Simulation summary

* Co₅Ni₄CuAg₂ (space group Cm, monoclinic): MACE-MPA-0 (machine-learned potential) (remark: doubtful: the cells may differ in a second way, such as a distortion that only some of them made, so their differences needn't come from the stated change) mixing energy relative to Co₅Ni₄Cu₃ and Co₅Ni₄Ag₃ in the Cm structure 31.93 meV atom⁻¹